Computed values

Calculations on a surface Ru atom (bonded to 9 Ru, and to C and Si of the adsorbate; 0.1 Å above the adsorbate-free surface's top heavy atom) beside reacted SiMe3Cl (split into C3H9Si (on Ru) and Cl (on Ru)) on clean (0001) surface of ruthenium (adsorbed at an areal density of 0.99/nm²) with PBEsol ΔSCF on r²SCAN+rVV10 geometries (remark: its lab check passed, but had no case like this; other products may be lower) yield a core-level Ru 3d5/2 binding energy (from the Fermi level, calibrated to one measured line) of 279.77 eV and a core-level Ru 3d5/2 binding-energy shift (relative to the substrate's own line) of -0.23 eV.

Calculations on a surface Ru atom (bonded to H, 6 Al and 4 Ru, and to C and B of the adsorbate; 0.1 Å above the adsorbate-free surface's top heavy atom; one of 2 alike) beside intact adsorbed BMe3 on bare RuAl(110) (coverage 1.00 per nm²) with r²SCAN ΔSCF on r²SCAN+rVV10 geometries (remark: its lab check passed, but had no case like this; its calibration, in a metal, may not carry over) yield a core-level Ru 3d5/2 binding energy (from the Fermi level, calibrated to one measured line) of 278.86 eV.